Simulation summary

GaMg2Sr8 [No. 12] | r2SCAN | formation energy -0.08 eV/atom
PtAlTaO6 [P42nm] | r2SCAN | bulk over shear modulus 2.24 | longitudinal sound speed 6.71 km/s | transverse sound speed 3.55 km/s | mean sound speed 3.97 km/s | Debye temperature 540 K | minimum lattice thermal conductivity 1.6 W/(m K)
NdFeSi2 [Cmcm] | r2SCAN | elastic constant (C44) 78.7 GPa | elastic constant (C55) 84.2 GPa | elastic constant (C66) 80.8 GPa
Ag7Te5 [No. 12] | r²SCAN+rVV10 | states at the Fermi level 0.43 per eV per atom
Zr2Si (dizirconium silicide) [No. 139] | r2SCAN | states at the Fermi level 0.54 per eV per atom
Zn5Pd4Nb [No. 123] | r2SCAN | states at the Fermi level 0.30 per eV per atom
Zr3HfAs2P2 [No. 156] | r2SCAN | colour CIELAB (L*) 75 | colour CIELAB (a*) -1 | colour CIELAB (b*) 4 | colour CIELAB (C*) 5
C4H6FKN2O6S [No. 2] | r²SCAN + SOC | valence spin splitting 0.00 meV | valence spin splitting coefficient α 0.00 eV Å | conduction spin splitting 0.00 meV | conduction spin splitting coefficient α 0.00 eV Å
MnLiRbSe2 [No. 119] | r²SCAN+rVV10 | mean Bader charge (Rb) 0.81 e | mean Bader charge (Li) 0.87 e | mean Bader charge (Mn) 1.01 e | mean Bader charge (Se) -1.35 e
AlCoLa [No. 62] | r2SCAN | magnetic moment 0.00 μB/atom
IrNi12Ge3 [No. 123] | r2SCAN | resistivity times mean free path along worst axis 24.9 ×10⁻¹⁶ Ω m² | spin polarisation of current 27 %
pyrophyllite dehydroxylate (Al2Si4O11) | r²SCAN+rVV10 | hole mass (at 30° from a) 3.1 m_e | hole mass (at 30° from the normal to the ac plane) 8.2 m_e
CaMn2Cm2Ti2O12 [No. 1] | r²SCAN+U | energy above hull 60 meV/atom | density 7.14 g/cm³ | net moment 0.00 μB per formula unit | formation energy with spin-orbit coupling -2.956 eV/atom
graphite (carbon) [No. 194] | r²SCAN+rVV10 | wavelength (dip in reflectance) 460 nm | reflectance (dip in reflectance) 24 %
BaRuCl6 [C2/c], 99Ru Mössbauer spectrum | r²SCAN+rVV10 | isomer shift against Ru metal (Ru) -0.38 mm/s | quadrupole coupling (Ru) 1.31 mm/s | field gradient Vzz (Ru) 16.8 ×10²¹ V/m² | field gradient's asymmetry (Ru) 0.09
Zn3AuIr2Zr3 [No. 189], Mössbauer signal from 193Ir nuclei | r2SCAN | isomer shift against Ir metal (Ir) 1.70 mm/s